Computed values

crystal, system, theory, remark, migration barrier [eV]
diamond cubic Si, "Moᵢ migration, path: the lowest for long-range travel, charge 0", HSE06, a change of spin could lower the barrier, 2.19